Calculated properties

compound	symmetry	case	method	remark	result
Ta2NbTi3C3	P3m1	on the lattice of Ta2NbMo3C3	GGA-PBEsol	-	density of states within about 0.2 eV of the Fermi level 0.976 states/eV per atom
SnPbGe2	Pmc21, orthorhombic	-	r²SCAN	-	density of states within about 0.2 eV of the Fermi level 0.065 states/eV per atom; shear modulus (Hill average) 29.41 GPa; Young's modulus (Hill average) 73.30 GPa; Poisson's ratio (Hill average) 0.246; longitudinal speed of sound in a polycrystal 3.675 km/s; transverse speed of sound in a polycrystal 2.133 km/s
CaAg4P2	Cmmm	+1.6% biaxial strain in the (001) plane, other dimensions held	MS-B86bl	-	density of states within about 0.2 eV of the Fermi level 0.261 states/eV per atom
Sr2PtZn	R3m, rhombohedral	-	r²SCAN	-	density of states within about 0.2 eV of the Fermi level 0.566 states/eV per atom; mean Fermi velocity 5.182 10⁵ m/s; Drude plasma energy (mean over directions) 3.824 eV; Drude plasma energy (in the basal plane) 3.909 eV; Drude plasma energy (along c) 3.647 eV; resistivity times mean free path, ρλ (mean over directions) 20.66 10⁻¹⁶ Ω m²
Mg7Sn	Fm-3m, cubic	-	HSE	doubtful: the k-mesh, or the interpolation on it, may be too coarse	density of states within about 0.2 eV of the Fermi level 0.304 states/eV per atom
LaCoC2	Amm2, orthorhombic	-	BEEF-vdW	-	density of states within about 0.2 eV of the Fermi level 0.393 states/eV per atom; mean Fermi velocity 1.949 10⁵ m/s; Drude plasma energy (mean over directions) 1.737 eV; resistivity times mean free path, ρλ (mean over directions) 35.23 10⁻¹⁶ Ω m²
Hf4PtPd	P4/mmm	-	SOGGA	-	density of states within about 0.2 eV of the Fermi level 0.537 states/eV per atom
ScCuAg2	P4mm, tetragonal	-	r²SCAN	-	density of states within about 0.2 eV of the Fermi level 0.418 states/eV per atom; mean Fermi velocity 5.747 10⁵ m/s; Drude plasma energy (mean over directions) 5.114 eV; Drude plasma energy (in the basal plane) 4.683 eV; Drude plasma energy (along c) 5.883 eV; resistivity times mean free path, ρλ (mean over directions) 12.26 10⁻¹⁶ Ω m²
HfSi	Cmcm, orthorhombic	-	HSE	-	density of states within about 0.2 eV of the Fermi level 0.209 states/eV per atom
Mo2Co3Ni	P-6m2, hexagonal	-	HSE	-	density of states within about 0.2 eV of the Fermi level 0.601 states/eV per atom; spin polarisation near the Fermi level -19.91 %; largest spin moment on one atom 2.088 μB
YZrCu2Ge2	P-6m2, hexagonal	-	r2SCAN+SOC	-	density of states within about 0.2 eV of the Fermi level 0.398 states/eV per atom
cubic LaH2	-	-	MS-PBEl	-	density of states within about 0.2 eV of the Fermi level 0.305 states/eV per atom; mean Fermi velocity 5.312 10⁵ m/s
CoPt2Ni	P2/m	-1.2% biaxial strain in the (001) plane	DFT-LDA	-	density of states within about 0.2 eV of the Fermi level 1.301 states/eV per atom; mean Fermi velocity 2.945 10⁵ m/s; spin polarisation near the Fermi level -59.83 %; largest spin moment on one atom 1.766 μB; energy relative to the unstrained cell 6.468 meV/atom; mean in-plane stress, positive in tension -6.672 GPa
W5NbRh2	P-4m2, tetragonal	-	r²SCAN	-	density of states within about 0.2 eV of the Fermi level 1.084 states/eV per atom
Co2Zn2Ge	P-3m1, trigonal	-	AM05	doubtful: the average over energy may be far from the value at the Fermi level itself, and can even change the other way	density of states within about 0.2 eV of the Fermi level 0.615 states/eV per atom
AuCuGaAl	Cmme	-	r²SCAN	-	density of states within about 0.2 eV of the Fermi level 0.264 states/eV per atom
Ti3AlC	Pm-3m	-	WC	-	density of states within about 0.2 eV of the Fermi level 0.597 states/eV per atom
Ba2CuSe3	Immm, orthorhombic	-	GGA-PBEsol	-	density of states within about 0.2 eV of the Fermi level 0.123 states/eV per atom; shear modulus (Hill average) 22.51 GPa; Young's modulus (Hill average) 57.75 GPa; Poisson's ratio (Hill average) 0.283; longitudinal speed of sound in a polycrystal 3.677 km/s; transverse speed of sound in a polycrystal 2.024 km/s
Zr3ON	R-3	-	r²SCAN	-	density of states within about 0.2 eV of the Fermi level 0.461 states/eV per atom
V5Si	Cmmm, orthorhombic	pressure: 4.5 GPa	optB86b-vdW	-	density of states within about 0.2 eV of the Fermi level 0.982 states/eV per atom
Pt3TeS5	Cm, monoclinic	+3% axial strain along [010] at fixed cross-section	r2SCAN+D3(BJ)	-	density of states within about 0.2 eV of the Fermi level 0.075 states/eV per atom; energy relative to the unstrained cell 10.50 meV/atom; uniaxial stress, positive in tension 5.560 GPa
Ta2Se	P4/nmm	+2.4% uniaxial strain along [100], other dimensions held	HSE06+D3(BJ)	-	density of states within about 0.2 eV of the Fermi level 0.409 states/eV per atom; energy relative to the unstrained cell 9.156 meV/atom; uniaxial stress, positive in tension 6.783 GPa
Ca2IrSi	Amm2, orthorhombic	-	LAK	-	density of states within about 0.2 eV of the Fermi level 0.445 states/eV per atom; mean Fermi velocity 4.432 10⁵ m/s
CaCu2Zn2	I4/mmm	-	LDA (VWN)	-	density of states within about 0.2 eV of the Fermi level 0.419 states/eV per atom
beta-ZrSi	Cmcm, orthorhombic	ε_biax = +3% in the (010) plane, all other strains zero	HSE	-	density of states within about 0.2 eV of the Fermi level 0.240 states/eV per atom; energy relative to the unstrained cell 34.70 meV/atom; mean in-plane stress, positive in tension 9.842 GPa
YZr2N3	I4/mmm	+1% biaxial strain in the (001) plane	MS-B86bl	-	density of states within about 0.2 eV of the Fermi level 0.273 states/eV per atom; energy relative to the unstrained cell 3.833 meV/atom; mean in-plane stress, positive in tension 4.765 GPa
TaMo5	Cmmm	at 5 GPa	HSE	-	density of states within about 0.2 eV of the Fermi level 0.413 states/eV per atom
MgGa2Al2	I4/mmm, tetragonal	-	r2SCAN+SOC	-	density of states within about 0.2 eV of the Fermi level 0.265 states/eV per atom
Ga3Al2N4P	R3m, rhombohedral	(10-10)-plane biaxial strain: +0.5%	r²SCAN	-	density of states within about 0.2 eV of the Fermi level 0.064 states/eV per atom; energy relative to the unstrained cell 0.588 meV/atom; mean in-plane stress, positive in tension 1.595 GPa
C15 NbCr2	Fd-3m	-1.2% uniaxial strain along [110]	WC	-	density of states within about 0.2 eV of the Fermi level 1.168 states/eV per atom
Hf3Ru2Pd	P4/mmm, tetragonal	-	r²SCAN	-	density of states within about 0.2 eV of the Fermi level 0.565 states/eV per atom
Pt4Pd	R-3m, rhombohedral	-	DFT-LDA	-	density of states within about 0.2 eV of the Fermi level 1.753 states/eV per atom